Computed values

Calculations on ZnCN2 (space group R-3m) (-1% uniaxial strain along [1-100]) with r2SCAN+rVV10 yield a lattice parameter along the a axis of 3.201 Å, a length of lattice vector c of 14.04 Å, a crystal density of 4.186 g/cm^3, an average distance from each atom to its closest neighbor of 1.459 Å, a shortest N–neighbor distance in the first coordination shell of 1.228 Å and a distance from N to its farthest first-shell neighbor of 1.228 Å.
Calculations on intermetallic Ti2FePd9 (space group P4/mmm, #123) (+1.5% shear strain between [001] and [100]) with hybrid DFT (HSE06) yield a density of electronic states g(E) within roughly 0.4 eV on either side of the Fermi level of 0.221 states/eV per atom, a spin polarization near the Fermi level of 0.92 %, a largest local spin magnetic moment μ_spin of 3.943 Bohr magnetons, a ΔE vs. the undeformed cell of 1.169 meV atom⁻¹ and a shearing stress (τ) of 1.704 GPa.
Calculations on PbTiAs2O8 (space group C2/m, #12) with MACE-MPA-0 (machine-learned potential) yield an arithmetic mean of the Voigt and Reuss shear moduli of 35.78 GPa, a Young's modulus E in the Hill approximation of 87.39 GPa, a Hill-averaged Poisson ratio of 0.221, a longitudinal sound speed in the polycrystalline material of 4.477 km s⁻¹, a vt (polycrystal) of 2.679 km s⁻¹ and a ΘD (elastic) of 359.5 K.
Calculations on Ti3Mo2Al (space group P4/mmm) (at 12 GPa) with DFT (LDA) yield an average volume per atom of 14.2 Å^3/atom.
With rSCAN, we obtain for intermetallic Ta2CrRu (space group Fm-3m, #225) a density of electronic states g(E) within roughly 0.2 eV on either side of the Fermi level of 0.257 states/eV per atom and an average electron speed at the Fermi level of 4.921 10⁵ m/s.
Calculations on intermetallic TaZnAl2 (space group I4/mmm, #139) with hybrid DFT (HSE06) yield a ΘD (elastic) of 459.4 K.
With SCAN0, we obtain for AlSbSe (space group Cm, #8) (on the lattice of InSbSe) a calculated band gap Eg of 2.48 eV.
With DFT (PBEsol), we obtain for Ba4Hf3O10 (space group I4/mmm) an average electron effective mass of 0.49 m₀.
With DFT (r2SCAN), we obtain for Ti5TaSb2 (titanium tantalum antimonide) (space group P-4m2, #115) (+2% uniaxial strain along [001]) a lattice parameter along the a axis of 5.176 Å, a length of lattice vector c of 5.351 Å, a crystal density of 7.689 g/cm^3, an average distance from each atom to its closest neighbor of 2.663 Å, a shortest Ti–neighbor distance in the first coordination shell of 2.545 Å and a distance from Ti to its farthest first-shell neighbor of 3.370 Å.
Calculations on K2AcBiSe4 (potassium actinium bismuth selenide) (space group P2/m, #10) with hybrid DFT (HSE06) (remark: doubtful) yield an average electron effective mass of 0.30 m₀.
Calculations on TiNi5Cu10 (space group Cmmm) with DFT (r2SCAN) yield a density of electronic states g(E) within roughly 0.4 eV on either side of the Fermi level of 0.662 states/eV per atom.
Calculations on Na2ThSb2 (sodium thorium antimonide) (space group P-3m1, #164) with HISS yield an average electron effective mass of 0.59 m₀.
Calculations on intermetallic HfZrCu2Ga2 (space group P-6m2, #187) (+1% uniaxial strain along [0001]) with optB88-vdW yield a calculated band gap Eg of 0.00 eV.
Calculations on Cs2TaOBr5 (space group I4mm, #107) with hybrid DFT (HSE06) yield a lattice parameter along the a axis of 7.569 Å, a length of lattice vector c of 11.42 Å, a crystal density of 4.377 g/cm^3, an average distance from each atom to its closest neighbor of 2.682 Å, a shortest Ta–neighbor distance in the first coordination shell of 1.729 Å and a distance from Ta to its farthest first-shell neighbor of 1.729 Å.
Calculations on PtCuAl6 (space group P4/mmm) (at 12 GPa) with DFT (r2SCAN) yield an average volume per atom of 13.7 Å^3/atom.
Calculations on VCo3Ge3Si (space group R3, #146) with hybrid DFT (HSE06) yield a calculated band gap Eg of 0.00 eV.
With SevenNet-0 (machine-learned potential), we obtain for La2Pd4Al3Si (lanthanum palladium aluminum silicide) (space group P-4m2, #115) (on the lattice of La2Pd4Ga3Si) a bulk modulus B of 97 GPa.
With r2SCAN+SOC, we obtain for MgLa2CrO6 (magnesium lanthanum chromium oxide) (space group R-3, #148) (+1.6% biaxial strain in the (0001) plane) a magnetization M of 0.20 Bohr magnetons per atom.
With DFT (r2SCAN), we obtain for intermetallic CrGa (space group P21, #4) (on the lattice of CrSn) an average distance from each atom to its closest neighbor of 2.709 Å and an average Ga-site bond length (13 nearest neighbors) of 3.115 Å.
With TPSS, we obtain for intermetallic CrIr3 (space group Pm-3m, #221) (+1.5% uniaxial strain along [111]) a density of electronic states g(E) within roughly 0.2 eV on either side of the Fermi level of 0.718 states/eV per atom, an average electron speed at the Fermi level of 5.685 10⁵ m/s, a spin polarization near the Fermi level of 42.20 %, a largest local spin magnetic moment μ_spin of 1.866 Bohr magnetons, a ΔE vs. the undeformed cell of 6.087 meV atom⁻¹ and an applied uniaxial stress (σ > 0 for tension) of 9.403 GPa.
With TPSSh, we obtain for C16H24Br4CuN2 (space group C2) (on the lattice of C16H24Cl4CuN2) a calculated band gap Eg of 1.60 eV.
Calculations on ZnSc2GeN4 (space group I-42m) with hybrid DFT (HSE06) yield an average volume per atom of 13.0 Å^3/atom.
With HSE06+D3(BJ), we obtain for ErSBr (space group Pmmn, #59) a calculated band gap Eg of 3.40 eV.
With rSCAN, we obtain for intermetallic NbAu2 (space group P6/mmm, #191) (-4.5% biaxial strain in the (11-20) plane) (remark: doubtful) an average electron speed at the Fermi level of 5.826 10⁵ m/s.